First-principles data

- Cd$_{2}$Pb$_{2}$SeTe$_{3}$ (Amm2, #38): r2SCAN+rVV10 computed min. direct gap 1.252 eV
- AgAuGeO$_{2}$ (C2/c, #15), on the lattice of AgAuSnO2: WC computed min. direct gap 1.403 eV
- SrSn3Ti4O12 (Amm2), -1.5% uniaxial strain along [010]: M06-SX computed min. direct gap 2.844 eV
- MgPb$_{3}$Se$_{2}$Te$_{2}$ (R3m, #160), -3% biaxial strain in the (10-10) plane: MS2 computed min. direct gap 0.748 eV